First-principles data

We ran HSE06-D3(BJ)//r2SCAN+rVV10 on the etch step (*Ge)(*Si)(*SiF)SiF + HF(g) → (*Ge)(*Si)SiF2 + *SiHF (HF breaking the Si-Si dimer bond; Ge in place of one of the site's Si neighbours) on Si(100)-(2×1) slab fully F-capped at the dimers, one F per dimer atom (1.18 nm^2 surface supercell) (remark: not checked against measurements) and found that its adsorption energy of the unreacted molecule (negative = exothermic) is -0.32 eV and its reaction energy from the separated reactants to the product is -1.42 eV.
We ran ωB97M-V//r2SCAN+rVV10 on the etch step (*CH2)(*O)2SiF + H(g) → (*O)2SiF• + *CH3 (H• breaking the Si-C back bond, from the C side; CH2 in place of one of the site's O neighbours) on hydroxylated α-cristobalite SiO2(101) surface with a single-silanol density of 4.9 OH/nm² (1.63 nm^2 surface supercell) (remark: not checked against measurements) and found that its adsorption energy of the unreacted molecule (negative = exothermic) is 0.05 eV.
We ran r2SCAN+rVV10 on the ligand transfer F* + SiHCl(CH3)2 → H* + SiFCl(CH3)2, which hands H to a top Al atom (originally bonded to 3 O and 3 F) on fluorinated alpha-Al2O3(0001), 15.3 F/nm² (1.37 nm^2 surface supercell) (remark: not checked against measurements) and found that its adsorption energy of the unreacted molecule (negative = exothermic) is -0.29 eV, its energy change of reaction, separated reactants to products after desorption is 0.74 eV, its ΔE_rxn (separated reactants → adsorbed products, before desorption) is 0.39 eV and its desorption energy (E_des) of the gas-phase product is 0.35 eV.
We ran rev-vdW-DF2//r2SCAN+rVV10 on the etch step (*Ge)(*GeH)GeF2 + HCl(g) → (*Ge)GeClF2 + *GeH2 (HCl breaking the Ge-Ge chain bond; once the site has reacted with 1 HF) on Ge(110), with one H on each top Ge atom (1.36 nm² cell) (remark: not checked against measurements) and found that its adsorption energy of the pre-reaction complex (negative if exothermic) is -0.27 eV, its reaction energy from separated reactants to product is 0.40 eV and its reaction energy from separated reactants to product at the most favorable site found is 0.11 eV.
We ran r2SCAN+rVV10 on the etch step (*N)2(*NH)SiCl + H2O(g) → (*N)2SiCl(OH)···*NH2 (H2O adding across the Si-N back bond (to *NH)) on β-Si3N4(0001) with 6.0 NH2 and 6.0 NH per nm² (1.50 nm² cell) (remark: not checked against measurements) and found that its adsorption energy of the pre-reaction complex (negative if exothermic) is -0.44 eV and its reaction energy from separated reactants to product at the most favorable site found is 0.96 eV.
We ran RPBE//r2SCAN+rVV10 on the reaction SnH4(g) + H* → SnH3* + H2(g) (exchange with a surface group; the two bonds swap partners) at a surface Ge atom next to Si on Si(001)-(2×1)-H surface (periodic surface cell, 2.36 nm²) (remark: not checked against measurements) and found that its precursor-state adsorption energy before reaction (negative = bound) is 0.20 eV, its energy change on going from the separated reactants to the separated products is -0.41 eV, its ΔE_rxn from the separated reactants to the adsorbed products, prior to desorption is -0.26 eV and its E_des of the gaseous product is -0.15 eV.
We ran HSE06-D3(BJ)//r2SCAN+rVV10 on the reaction Zn(CH3)2(g) + H* → ZnCH3* + CH4(g) (exchange with a surface group; the molecule's C atom bonds to the surface group's H atom, and the rest of the molecule stays on the surface) at a surface P atom on H-covered 2×2 InP(001) surface (one H per dimer, 1.39 nm² cell) (remark: not checked against measurements) and found that its precursor-state adsorption energy before reaction (negative = bound) is -0.71 eV, its energy change on going from the separated reactants to the separated products is -1.26 eV, its ΔE_rxn from the separated reactants to the adsorbed products, prior to desorption is -1.52 eV and its E_des of the gaseous product is 0.26 eV.
When the reaction NH3(g) + CH3* → NH2* + CH4(g) (exchange with a surface group; the molecule's H atom bonds to the surface group's C atom, and the rest of the molecule stays on the surface) at a surface Ga atom on otherwise H-covered GaN(0001), with one Si atom in the nearest like top site that isn't bonded to the site (H on three top atoms in four, a neighbouring Ga bears H, 1.05 nm² cell) is calculated with ωB97M-V//r2SCAN+rVV10 (remark: not checked against measurements), the precursor-state adsorption energy before reaction (negative = bound) is -1.97 eV, the energy change on going from the separated reactants to the separated products is -0.61 eV, the ΔE_rxn from the separated reactants to the adsorbed products, prior to desorption is -0.66 eV and the E_des of the gaseous product is 0.05 eV.
We ran r2SCAN+rVV10 on the reaction SiH3(g) + H* → SiH4(g) (abstraction by a radical) at a surface Si atom on 4H-SiC(11-20):H (periodic surface cell, 1.07 nm²) (remark: not checked against measurements) and found that its precursor-state adsorption energy before reaction (negative = bound) is -0.19 eV, its energy change on going from the separated reactants to the separated products is -0.09 eV, its ΔE_rxn from the separated reactants to the adsorbed products, prior to desorption is -0.26 eV and its E_des of the gaseous product is 0.18 eV.
We ran HSE06-D3(BJ)//r2SCAN+rVV10 on the ligand transfer F* + SiCl4 → Cl* + SiFCl3, which hands Cl to a top Hf atom (originally bonded to 5 F and 3 O; already with 2 Cl in place of as many F; already 2.8 Å from its original site) on fluorinated monoclinic HfO2(-111), with 18.3 F per nm² (1.31 nm² cell) (remark: not checked against measurements; the starting surface has a lower form; the surface is metastable, as it has a lower form) and found that its adsorption energy of the unreacted molecule (negative = exothermic) is -0.65 eV, its ΔE_rxn (separated reactants → adsorbed products, before desorption) is -1.02 eV and its ΔE_rxn (separated reactants → separated products, lowest-energy surface configuration found) is -0.39 eV.
When the reaction Ta(NMe2)5 → Ta(NMe2)4* + NMe2* (dissociative adsorption) on clean (0001) surface of Ru (periodic surface cell, 1.01 nm²) is calculated with r2SCAN+rVV10 (remark: not checked against measurements), the precursor-state adsorption energy before reaction (negative = bound) is -2.38 eV and the reaction energy at the most stable site found, from separated reactants to product is -3.79 eV.
We ran RPBE//r2SCAN+rVV10 on the reaction Ta(NMe2)5 → Ta(NMe2)4* + NMe2* (dissociative adsorption) on bare amorphous InGaZnO4 (1.16 nm² cell) (remark: not checked against measurements; one patch of a glass that a learned potential made) and found that its precursor-state adsorption energy before reaction (negative = bound) is 0.12 eV.